formula & symmetry & case & method & V/N [Å3/atom] \\
\hline
In2Ga3P5 & R3m & -1.5% biaxial strain in the (0001) plane & DFT (PBEsol) & 22 \\